Calculated properties

According to r²SCAN, Na5AmNbP4 in Cc has an E_f of -0.75 eV per atom. At the r2SCAN+rVV10 level, Ba₃NbAs₄ in Pnma, no. 62 shows an E_f of -1.16 eV per atom. According to r²SCAN, ZrNb₂Sb in Cmcm, no. 63 has an E_f of -0.47 eV per atom. According to r2SCAN+U+rVV10, TlMnVCl₆ in C2, no. 5 has an E_f of -1.46 eV per atom.